Compound & Space group & Case & Functional & Result & measured \\
\hline
RbZnIn2P3 & P4_2/mmc, no. 131 & element: Rb & harmonic phonons (PBEsol, with r²SCAN's Born charges) & root-mean-square displacement of Rb along one axis at 0 K by PBEsol 0.0782 Å; root-mean-square displacement of Rb along one axis at 298 K by PBEsol 0.300 Å & - \\
AgInS2 & Pna2_1, no. 33 & - & r2SCAN meta-GGA & calculated least direct gap 0.97 eV & band gap = 1.96 eV (orthorhombic, single crystal) \\
CaAl2Se4 & Cccm, no. 66 & - & HSE06 hybrid DFT & calculated band gap 3.90 eV & - \\
CsLaRhH5 & P4/nmm, no. 129 & - & mBJ & calculated band gap in mBJ 0.37 eV & - \\
Li5Te2Cl & Imm2, no. 44 & - & HSEsol & volume 22.4 Å³ per atom & - \\
LiMg2Co5Ge2 & R-3m, no. 166 & - & r2SCAN meta-GGA & volume 12.2 Å³ per atom & - \\
As2O2Cl6 & C2/m, no. 12 & - & r²SCAN+rVV10 & energy of formation -0.82 eV per atom & - \\
Li2ICl & P-4m2, no. 115 & - & HSE06 hybrid DFT & calculated band gap 5.07 eV & - \\
LiCrSe2 & Fd-3m, no. 227 & - & r2SCAN meta-GGA & density 4.89 g/cm³; cohesive energy 3.63 eV/atom & - \\
RbNi3Pt2Al4 & R-3m, no. 166 & - & r2SCAN meta-GGA & net moment 0.00 μB per atom & - \\
Li2MgSiSe4 & P2_1/c, no. 14 & - & r²SCAN+rVV10 & density 3.29 g/cm³; energy above competing phases 31 meV/atom; cohesive energy 3.68 eV/atom & - \\
Ta3V2Os3 & C2, no. 5 & - & r2SCAN meta-GGA & energy of formation -0.35 eV per atom & - \\